DFT results

Within transition-state theory on optB88-vdW//r2SCAN+rVV10 (no better than guessing on published processes), the initial uptake of bis(cyclopentadienyl)cobalt after the inhibitor aniline (100 Pa; a full layer wherever it stays) on bare Co(0001) surface relative to amorphous SiO₂ with 4.1 OH nm⁻² (precursor partial pressure 10 Pa) (remark: r2SCAN+rVV10 missed its lab check on sticking probabilities; first steps on ideal surfaces, not a film's selectivity; one patch of a glass that a learned potential made; the slab has a lower form; this approach missed its lab check on selectivity; uptake on Co(0001) may be too high) is found to have a base-10 logarithm of the uptake rate on Co(0001) relative to SiO₂ at 250 °C of 1.3 and a base-10 logarithm of the uptake rate on Co(0001) relative to SiO₂ at 350 °C of 0.2.